Calculated properties

- MgLa₂CoO₆ in R3̄, rhombohedral, uniaxial strain ∥ [0001]: -0.8%: optB86b-vdW DOS near E_F (about ±0.2 eV) 0.565 states/eV per atom, spin polarization near the Fermi level -99.75 %, largest local spin magnetic moment μ_spin 0.732 μB
- TiPdSi₂ in P4/mmm, tetragonal: r2SCAN DOS near E_F (about ±0.2 eV) 0.446 states/eV per atom, mean Fermi velocity ⟨v_F⟩ 4.621 10⁵ m/s
- Y₂Pt₆Al in C2/m, monoclinic: LDA DOS near E_F (about ±0.2 eV) 0.437 states/eV per atom
- Fe₂ZrGe₂ in I4/mmm, tetragonal: r2SCAN DOS near E_F (about ±0.2 eV) 0.567 states/eV per atom, spin polarization near the Fermi level -42.81 %, largest local spin magnetic moment μ_spin 2.458 μB
- Rb₂CuTlF₆ in Fm3̄m, cubic: MN15-L DOS near E_F (about ±0.2 eV) 0.321 states/eV per atom, spin polarization near the Fermi level -72.93 %, largest local spin magnetic moment μ_spin 0.471 μB
- Cu₅AgSe in P4/mmm, tetragonal: optB88-vdW DOS near E_F (about ±0.2 eV) 0.368 states/eV per atom
- Ti₃VRu₄ in P4/mmm, tetragonal: EV93 DOS near E_F (about ±0.2 eV) 0.538 states/eV per atom
- Ga₂NAs in R3m, rhombohedral, -0.8% (0001) biaxial strain: PBEsol+SOC DOS near E_F (about ±0.2 eV) 0.118 states/eV per atom
- Co₅Ge in P3̄m1, trigonal, external pressure of 2.5 GPa: r2SCAN DOS near E_F (about ±0.2 eV) 0.897 states/eV per atom, spin polarization near the Fermi level -66.66 %, largest local spin magnetic moment μ_spin 2.065 μB
- Ti₆Si₂BC in C2/m, monoclinic, +2% (001) biaxial strain: LDA DOS near E_F (about ±0.2 eV) 0.726 states/eV per atom
- Hf₅Se₄ in I4/m, tetragonal: PBEsol DOS near E_F (about ±0.2 eV) 0.456 states/eV per atom, polycrystalline shear modulus in the Voigt-Reuss-Hill approximation 52.40 GPa, Hill Young's modulus E_H 133.1 GPa, elastic stiffness constant C11 140.9 GPa, elastic stiffness constant C12 61.25 GPa, elastic stiffness constant C13 75.67 GPa
- In₅N₃As₂ in I4/mmm, tetragonal, external pressure of 12 GPa: OFR2 DOS near E_F (about ±0.2 eV) 0.263 states/eV per atom